formula; space group; case; method; remark; result
WV₂Si₆; C222, No. 21; neutral tungsten vacancy (Vac_W), supercell of 36 atoms; rev-vdW-DF2; -; density of electronic states g(E) within roughly 0.4 eV on either side of the Fermi level 0.405 states/eV per atom
CoTa₄P; I422, No. 97; carbon atom occupying a phosphorus lattice site (C_P), 1 in every 4 substituted; LDA; doubtful: it includes the strain energy of another functional's geometry; substitution energy 2.92 eV
Tl2WBr6; I4/m; (101) surface, 11.7 Å film; PBEsol; -; work function 4.60 eV
NiTiSi₄; C2/m, No. 12; neutral silicon vacancy (V_Si) (next to 4 Ni and 6 Si), supercell of 36 atoms; PBEsol; -; density of electronic states g(E) within roughly 0.4 eV on either side of the Fermi level 0.353 states/eV per atom
CaLa2Cu4Si4; Immm; neutral Cu-on-Si antisite (3-fold site), 33-atom cell; r²SCAN+SOC; -; density of electronic states g(E) within roughly 0.4 eV on either side of the Fermi level 0.434 states/eV per atom
L11 CuPt; R3̄m, No. 166; magnesium atom occupying a platinum lattice site (Mg_Pt), 1 in every 16 substituted; r2SCAN; -; "cell length a 2.726 Å; unit cell dimension c 12.72 Å; average bond length at the dopant site (12 nearest neighbors) 2.685 Å; change in average atomic volume 0.188 %"
Fe₂MnSi; Fm3̄m, No. 225; bismuth atom occupying an iron lattice site (Bi_Fe), 1 in every 16 substituted; PBEsol; -; "cell length a 5.615 Å; average bond length at the dopant site (8 nearest neighbors) 2.613 Å; change in average atomic volume 5.280 %"
U₄Te₃O₄; I4/mmm, No. 139; -; PBEsol; doubtful; "density of electronic states g(E) within roughly 0.4 eV on either side of the Fermi level 1.761 states/eV per atom; spin polarization P close to the Fermi level 93.74 %"
Cd5ZnS2Se4; Cm; As substituting for Se (site 3 of 4), 1 in 12; r²SCAN+SOC; doubtful: it includes the strain energy of another functional's geometry; substitution energy 2.25 eV
GaS; R-3m; Sb substituting for S, 1 in 26; rVV10; -; substitution energy 2.39 eV
Sn₃TiSAsSe₆; Cm, No. 8; near configuration; rVV10; doubtful: the reference from which the result counts may be unsound; defect–defect interaction energy (negative if attractive) -0.624 eV
Ga₉ZnMg₂; P4/mmm, No. 123; neutral interstitial hydrogen atom (Hᵢ), supercell of 24 atoms; HISS; -; density of electronic states g(E) within roughly 0.4 eV on either side of the Fermi level 0.268 states/eV per atom